First-principles data

reaction Co(acac)2(g) + 3 SiH2Cl2(g) → CoSi2(s) + CH3CHCHC(CH3)O(g) + CH3CCH(g) + SiCl2(g) + HCHO(g) + CO(g) + 4 HCl(g) + H2O(g), acac: acetylacetonate by ωB97M(2) with measured sublimation enthalpies and rev-vdW-DF2's formation energy of the solid (remark: the same calculation in ωB97M-V missed its lab check) -> ΔH<sub>rxn</sub>(298 K) 6.49 eV
reaction NiCp2(g) + 2 SiH4(g) → NiSi2(s) + 1/2 CpH(g) + 15/4 C2H4(g) by ωB97M-V with measured sublimation enthalpies and rev-vdW-DF2's formation energy of the solid (remark: this method missed its lab check) -> ΔH<sub>rxn</sub>(298 K) -2.22 eV
reaction 3 Mo(PF3)6(g) + 1/3 Si3H8(g) → Mo3Si(s) + 18 PF3(g) + 4/3 H2(g) by ωB97M(2) with measured sublimation enthalpies and rev-vdW-DF2's formation energy of the solid (remark: the same calculation in ωB97M-V missed its lab check) -> ΔH<sub>rxn</sub>(298 K) 7.49 eV
reaction MoF<sub>5</sub>(g) + 13/2 SiH<sub>2</sub>I<sub>2</sub>(g) → MoSi<sub>2</sub>(s) + 5/4 SiF<sub>4</sub>(g) + 13/4 SiI<sub>4</sub>(g) + 13/2 H<sub>2</sub>(g) by ωB97M-V with measured sublimation enthalpies and rev-vdW-DF2's formation energy of the solid (remark: this method missed its lab check) -> ΔH<sub>rxn</sub>(298 K) -8.86 eV
the reaction 2 Ni(acac)2(g) + SiHCl3(g) + 3 H2(g) → Ni2Si(s) + 4 CH3C(O)CHCCH2(g) + 3 HCl(g) + 4 H2O(g), acac: acetylacetonate by ωB97M-V with measured sublimation enthalpies and rev-vdW-DF2's formation energy of the solid (remark: this method missed its lab check) -> ΔH<sub>rxn</sub>(298 K) 6.47 eV
Mo(CH<sub>2</sub>CHCHCH<sub>2</sub>)<sub>3</sub>(g) + 12 O<sub>2</sub>(g) → Mo(s) + 12 CO<sub>2</sub>(g) + 9 H<sub>2</sub>(g) by ωB97M-V with measured sublimation enthalpies (remark: this method missed its lab check) -> ΔH<sub>rxn</sub>(298 K) -51.79 eV
reaction Ru(acac)3(g) + 33/17 BH3(g) → Ru(s) + 33/17 BH2OC(CH3)(CHC(CH3)(O))(g) + 15/17 CH3CHO(g) + 1.456 C2H4(g) + 0.6176 CO2(g), acac: acetylacetonate by ωB97M(2) with measured sublimation enthalpies (remark: the same calculation in ωB97M-V missed its lab check) -> ΔH<sub>rxn</sub>(298 K) -3.19 eV
reaction Ni(CH2CHCH2)Cp(g) + 15/4 Al(CH3)3(g) → NiAl(s) + 11/4 Al(CH3)2Cp(g) + 27/4 H2(g) by ωB97M-V with measured sublimation enthalpies and rev-vdW-DF2's formation energy of the solid (remark: this method missed its lab check) -> ΔH<sub>rxn</sub>(298 K) -0.03 eV
reaction 2 Ru(dmbd)(CO)3(g) + 6 SiH3Cl(g) → Ru2Si3(s) + 3 SiCl2(g) + 6 C2H2(g) + 6 CO(g) + 13 H2(g), dmbd: 2,3-dimethylbutadiene by ωB97M-V with measured sublimation enthalpies and rev-vdW-DF2's formation energy of the solid (remark: this method missed its lab check) -> ΔH<sub>rxn</sub>(298 K) 17.27 eV
reaction Rh(CH2CHCH2)(CO)2(g) + 3 (CH3)2NNH2(g) → Rh(s) + 3 CH3NCH2(g) + 3 HCN(g) + 2 CO(g) + 11/2 H2(g) by CCSD(T) with measured sublimation enthalpies -> ΔH<sub>rxn</sub>(298 K) 3.75 eV
reaction Cu(hfac)2(g) + 3 Al(CH3)3(g) → CuAl(s) + 2 Al(hfac)(CH3)2(g) + 5 CH3(g), hfac: hexafluoroacetylacetonate by ωB97M-V with measured sublimation enthalpies and rev-vdW-DF2's formation energy of the solid (remark: this method missed its lab check) -> ΔH<sub>rxn</sub>(298 K) 3.55 eV
reaction Al(CH3CH(CH2)CH3)3(g) + Ru(EtCp)2(g) → RuAl(s) + 2 cyclo[C(CHCH3)CHCHCHCH](g) + 3/2 CH3CH(CH3)CH3(g) + 3/2 CH3C(CH2)CH3(g) + H2(g) by ωB97M-V with measured sublimation enthalpies and rev-vdW-DF2's formation energy of the solid (remark: this method missed its lab check) -> ΔH<sub>rxn</sub>(298 K) 1.46 eV